First-principles data

RhCo2Ni [Pmm2], +2.4% uniaxial strain along [010] by PBEsol => magnetic moment 1.21 Bohr magnetons per atom
GaAl3N4 [P-43m] by LDA => electron band mass 0.43 m_e
InGa5As6 [P3m1] by PBEsol => elastic constant C$_{44}$ 30.66 GPa, Poisson's ratio ν$_{H}$ in the Hill approximation 0.257, Vickers hardness predicted by an empirical model 5.635 GPa, aggregate compressional wave velocity V$_{P}$ 4.613 km/s, polycrystalline shear wave velocity 2.638 km/s, Debye temperature from elastic constants 304.4 K
Al8As7Sb [Pm] by PBEsol (remark: doubtful) => one-third of the trace of the high-frequency dielectric tensor 9.935, directionally averaged long-wavelength refractive index 3.152
HgCuAg$_{2}$As$_{2}$S$_{6}$ [P1] by LDA => volume 19.1 Å³/atom
H-LaBO3 [P21/m], +1% uniaxial strain along [001] by PBE => longest O bond length in the first coordination shell 1.384 angstrom, mean strain normal to the load axis -0.226 %
TiNbSi$_{2}$ [Cmmm] by BLYP => volume 16.3 Å³/atom
Li5TaO5 [C2/m], +1.6% uniaxial strain along [100] by PBEsol (remark: doubtful) => harmonic mean of the directional hole effective masses 1.842 m_e